Calculated properties

Crystal & Space group & System & Method & Remark & Result \\
\hline
interstitial hydrogen in amorphous indium aluminum oxide (In:Al = 2:1) & - & - & DD-PBE0 & a learned potential made the glass; not checked against measurements & SD over sites of the lowest one-hop proton transfer barrier to another O, charge state +1 0.21 eV \\
amorphous HfO$_{2}$ film on amorphous InGaZnO$_{4}$ & - & O atom (bonded to 1 H at 0.98 Å and 2 Ga at 1.86 to 1.90 Å; bonded to the added H; 4.2 Å into the amorphous InGaZnO4 from the interface) at a Ga vacancy with added 2 H (charge +2; spin moment 1 μB; 2.3 Å into the amorphous InGaZnO4 from the interface) in a stack & r2SCAN ΔSCF on HSE06 geometries & atoms' shifts narrowly missed their lab check; one small model of the interface; the mean of any spin-split line; includes a wider rearrangement of the stack; atoms move off their sites & ΔE$_{B}$(O 1s) relative to the same atom in the defect-free system 1.62 eV \\
a free-standing (001) film of 6 cation layers cut from polar orthorhombic (Pca21) ZrO2 & - & polar axis c, 1×2 cell, with 2 × (OH⁻ added on the positive face and H⁺ added on the negative face), doped with 1 La for Zr and 1 interstitial H per 53 Å² cell, dopants in the outermost cation layer at the polarization's negative face & r2SCAN on r2SCAN+rVV10 geometries & not checked against measurements; sensitive to the arrangement of H & doping-induced change in the vacuum level difference (positive polar surface minus negative polar surface) 0.38 eV \\
diamond (carbon) & - & ruthenium on a lattice site, charge +1, 1 unpaired electron, no free-carrier scattering, 1e20 defects/cm³ & r2SCAN + T-matrix and Boltzmann transport & this method missed its lab check on dopants that give free carriers; leaves out scattering by the defect's spin or reorientation; rough, as its electronic state depends on the k-points; sensitive to a small gap between the defect's levels & average mass-only phonon-defect scattering rate at 4 THz 3.8 ns⁻¹; average mass-only phonon-defect scattering rate at 6 THz 50 ns⁻¹; average mass-only phonon-defect scattering rate at 8 THz 750 ns⁻¹; average mass-only phonon-defect scattering rate at 12 THz 130 ns⁻¹; average mass-only phonon-defect scattering rate at 16 THz 63 ns⁻¹; average mass-only phonon-defect scattering rate at 24 THz 76 ns⁻¹ \\
Si(110), with one H on each top Si atom & - & O atom (bonded to 2 Si of the surface) of reacted N2O (split into N2 (with no bond to the surface) and O (on Si)), coverage 0.80 per nm² & HSE06 ΔSCF on r2SCAN+rVV10 geometries & other products may be lower & O 1s core ionization energy (relative to the vacuum level of the surface with no adsorbate, calibrated using one experimental peak) 535.87 eV \\
amorphous SiO2 with 4.1 Si-CH3 per nm² & - & C atom (in a molecule with no bond to the surface; bonded to 3 H and O; one of 3 alike) of intact adsorbed SiPh(OMe)3, coverage 0.69 per nm² & r2SCAN ΔSCF on r2SCAN+rVV10 geometries & not checked against measurements; one small patch, and a learned potential made the glass & initial-state part of the C 1s shift (relative to C bonded to 3 H and O in gaseous SiPh(OMe)3) -0.06 eV \\
amorphous In-Zn oxide (In:Zn = 2:1) & - & O atom (bonded to 3 In and 1 Zn at 2.00 to 2.30 Å), defect-free, quenched sample 8 & DFT (r2SCAN) & such values missed their lab check; a learned potential made the glass & nuclear quadrupole coupling constant C_Q of ¹⁷O 1.83 MHz; electric field gradient asymmetry parameter 0.88 \\
Si(CH$_{3}$)(OH)$_{2}$–OSi(OH)$_{3}$ + H$_{3}$PO$_{4}$·H$_{3}$O⁺ (aqueous Si–O cleavage, low-k OSG cluster model) & - & 3 further explicit waters, etchant at 1 mol/L, its parts already together, associative path & r2SCAN-D4/SMD//B3LYP-D4 & this method missed its lab check & Gibbs energy ΔG of the post-reactive complex relative to the reactants at infinite separation (25 °C) 23.7 kJ mol⁻¹ \\
gaseous BaS & - & name: barium monosulfide & binary-encounter-Bethe (BEB) theory on G0W0 levels//ωB97X-D3(BJ) & not checked against measurements; too low, as an outer core shell is left out & Maxwellian-averaged ionization rate coefficient at an electron temperature of 2 eV 8.9e-15 m³/s; Maxwellian-averaged ionization rate coefficient at an electron temperature of 3 eV 3.1e-14 m³/s; Maxwellian-averaged ionization rate coefficient at an electron temperature of 5 eV 9.4e-14 m³/s; Maxwellian-averaged ionization rate coefficient at an electron temperature of 10 eV 2.4e-13 m³/s \\
Ca-doped polar orthorhombic (Pca2_1) HfO$_{2}$ with Ca on 3.12% of cation sites, compensating vacancies on 1.56% and uncompensated vacancies on 3.12% of the O sites & - & stress-free, one quasi-random Hf31CaO61 cell, single domain, axis 1 the long one and 3 along the polarization as counted from fluorite & r2SCAN+rVV10 & not checked against measurements & stiffness coefficient C44 90 GPa; stiffness coefficient C55 87 GPa; stiffness coefficient C66 124 GPa \\
wurtzite gallium nitride & - & lithium incorporated on the gallium sublattice complexed with silicon incorporated on the gallium sublattice, charge 0, Cs symmetry, local vibrational mode: the 5th highest of 11, mostly of atoms other than the defect's Si and Li, in a phonon gap & DFT (r2SCAN) & - & normalized kinetic energy distribution (KED) weight in the mode for a neighboring N atom 1.73 Å away from the defect's Si 0.42; fractional contribution to the mode's kinetic energy from the largest contributor of 3 nitrogen atoms 1.79 Å from the defect's silicon 0.17; fractional contribution to the mode's kinetic energy from the larger contributor of 2 nitrogen atoms 1.97 Å from the defect's lithium 0.08; mode kinetic energy fraction on N at 1.97 Å from the defect Li atom (lower value of 2 such neighbors) 0.07; fraction of the mode's kinetic energy localized on the defect's Li atom 0.05; fraction of the mode's kinetic energy on an N atom 1.79 Å from the defect's Si (2nd largest fraction among 3 such atoms) 0.03 \\
bulk crystalline LaCl$_{3}$ & P63/m & etch reaction LaCl3(s) + 2 Hdmae(g) → LaCl(dmae)2(g) + 2 HCl(g) (dmae = 2-dimethylaminoethoxide) & RPBE//r2SCAN+rVV10 & only r2SCAN+rVV10 has a lab check's verdict & overall reaction energy per atom removed 1.93 eV \\